Q: What does LDA (VWN) give for Ba₂O₆SnTi [P4/mmm, #123] (+4.5% axial strain in the [110] direction) (remark: doubtful)?
A: The electron effective mass m* is 0.41 m_e.

Q: What does LDA give for ordered NaTa₀.₅Nb₀.₅O₃ [P4/mmm, #123] (remark: doubtful)?
A: The electron effective mass m* is 0.39 m_e.

Q: What does optB88-vdW give for Al₂As₃Ga [Imm2, #44] (-2.4% axial strain in the [100] direction)?
A: The electron effective mass m* is 0.09 m_e.

Task: estimate the LDA result for Zn3GeO4 [R3m] (+1% biaxial strain in the (0001) plane).
Answer: electron effective mass m* 0.16 m_e

Task: estimate the WC result for HfZr3O8 [Pmmm] (at 9 GPa).
Answer: electron effective mass m* 0.78 m_e

Task: estimate the r²SCAN result for C₈HfSi₇ [Pm, #6].
Answer: electron effective mass m* 0.43 m_e

Task: estimate the GGA-PBEsol result for BiLi₂NbO₆ [R3̄, #148].
Answer: electron effective mass m* 0.70 m_e

Q: What does GGA-PBEsol give for BiS₃Sb [C2, #5] (biaxial ε∥ = +3%, (001) plane)?
A: The electron effective mass m* is 0.36 m_e.

Q: What does r²SCAN give for In₅N₆Y [P3̄m1, #164]?
A: The electron effective mass m* is 0.12 m_e.

Task: estimate the LDA (VWN) result for HfO₃Sr [R3m, #160].
Answer: electron effective mass m* 0.48 m_e

Q: What does GGA-PBEsol give for AlLa₂O₆Sc [P4/mmm, #123]?
A: The electron effective mass m* is 0.55 m_e.

Task: estimate the GGA-PBEsol result for S₃SeTe₂Zn₆ [P3m1, #156].
Answer: electron effective mass m* 0.12 m_e